Calculated properties

Formula	System	Theory	E_⊥(H) at t = 1.95 fs [eV]	E_⊥(H) at t = 4.18 fs [eV]	E_⊥(H) at t = 7.2 fs [eV]	E_⊥(H) at t = 11.71 fs [eV]	E_⊥(H) at t = 19.15 fs [eV]	E_⊥(H) at t = 29.19 fs [eV]
Si(110), with one H on each top Si atom, then modified (added HCl: 3.2 per nm²)	recoil ejection of H from the surface, kick along the outward normal to the H atom, which has 1 H-Si bond to the surface and lies 0.97 Å below the highest atom, 1.25 nm² cell at 0 K, one trajectory after a recoil of 4.168 eV	r2SCAN molecular dynamics	3.59	2.18	0.85	0.35	0.19	0.15